Computed values

Ti4Nb5In2 (space group C2/m)
functional: r²SCAN
bulk modulus B: 134 GPa

Cs3Tl3PbCl8 (space group R-3m)
functional: r2SCAN+rVV10
Cs 5p electron count per atom (filled states): 6.0
normalized first moment of the occupied Cs 5p projected density of states about the VBM: -6.74 eV
Tl 6s electron count per atom (filled states): 2.0
normalized first moment of the occupied Tl 6s projected density of states about the VBM: -2.86 eV
Tl 6p electron count per atom (filled states): 0.7
Pb 6s electron count per atom (filled states): 2.0

Sr2LaPaAs4 (space group P2/m)
functional: r2SCAN+rVV10
formation energy from the elements: -1.51 eV per atom

ordered FrI0.2Br0.8 (space group Immm)
functional: r2SCAN with spin–orbit coupling
r2SCAN gap with SOC: 3.80 eV

Cs3KOs2O8 (space group P-3m1)
functional: r2SCAN shifted to the HSE06 gap
long-wavelength index of refraction: 1.82
ε_inf: 3.31
RI at 589 nm: 1.89
zero-frequency electronic birefringence Δn(0): 0.056
Δn(589 nm): 0.057
direct-transition absorption onset at α = 1 × 10⁴ cm⁻¹: 2.55 eV

CsBiIn2Cl6 (space group R3)
functional: r2SCAN with spin–orbit coupling
spin splitting ΔEVB: 14 meV
energy separation of the spin-split conduction bands: 130 meV
spin-splitting parameter α of the conduction band: 0.49 eV Å

Rb2LiCmCl6 (space group Fm-3m)
functional: HSE
computed energy gap: 6.15 eV

LuRhIn5 (space group P4/mmm)
functional: r²SCAN
resistivity × MFP, worst axis: 23.0 ×10⁻¹⁶ Ω m²

Y3Si (space group Pnma)
functional: r²SCAN
volume magnetization μ0M: 0.11 T
spin polarization P at the Fermi energy: 19 %

Ca3Fe4Si4 (space group I-43m)
functional: r²SCAN
average partial charge on calcium by Bader partitioning: 1.37 e
average partial charge on iron by Bader partitioning: -0.10 e
average partial charge on silicon by Bader partitioning: -0.93 e

Ca4Au3Sn (space group Pmm2)
functional: r²SCAN
volume per atom: 26.2 Å³/atom

FeCu3Al6 (space group P3m1)
functional: r²SCAN
computed energy gap: 0.00 eV

LaCuC (space group C2/m)
functional: r²SCAN
absorption cross section per unit volume of a small sphere in water from 400 to 700 nm: 25 μm²/μm³
absorption cross section per unit volume of a small sphere in water from 700 to 1350 nm: 8.0 μm²/μm³

WFePt6 (space group C2/m)
functional: r2SCAN with spin–orbit coupling
magneto-crystalline anisotropy energy density K_MCA: 2.02 MJ/m³
MCA energy: 1.5 meV per magnetic atom
anisotropy field: 12 T
magnetic hardness parameter √(K/(μ₀M_s²)): 3.88
theoretical (BH)_max: 34 kJ/m³
spin-only saturation magnetization μ₀M_s: 0.41 T

Ag2NiGaF7 (space group Imma)
functional: r2SCAN+U
bulk modulus B: 85 GPa

CmHCl2 (space group R3m)
functional: r2SCAN+rVV10
mean atomic basin volume of curium from Bader analysis: 17.8 Å^3
average QTAIM atomic volume of H: 6.9 Å^3
average QTAIM atomic volume of Cl: 28.8 Å^3